Calculated properties

According to PBEsol+D3(BJ), a (11-20)-oriented slab of LiSn3BiTe5 (thickness t ≈ 9 Å (ordered-cell indices)) has an ionization energy of 4.4 eV. At the HSE12s level, the (11-20) surface of BaMgZn2Ga2 (No. 164) (6.6 Å thick layer) shows a calculated band gap of 0.0 eV. According to MACE-MPA-0 (machine-learned potential), YPt2Cu2 (No. 139) has a formation energy of -0.6 eV per atom. According to HSE06, the (0 1 0) surface of thallium(III) selenide (Tl2Se3) (No. 15) (9.4 Å thick layer) has a calculated smallest direct gap of 1.534 eV.